Q: What does DFT-PBEsol give for Zr3RuPd2Al3 (space group P-62m)?
A: The lowest optical phonon frequency at Γ (imaginary shown as negative) is 85.81 cm-1, the basal-plane ρe-ph at room temperature is 96.32 micro-ohm cm, the 300 K lattice-scattering resistivity along c is 40.66 micro-ohm cm, the electron-phonon coupling constant λ is 0.516 and the mean free path of electrons at room temperature is 2.525 nm.

Q: What does DFT-PBEsol give for ZrPd2Zn (space group P63/mmc)?
A: The lowest optical phonon frequency at Γ (imaginary shown as negative) is 69.95 cm-1, the basal-plane ρe-ph at room temperature is 22.11 micro-ohm cm, the 300 K lattice-scattering resistivity along c is 21.55 micro-ohm cm, the electron-phonon coupling constant λ is 0.370 and the mean free path of electrons at room temperature is 6.332 nm.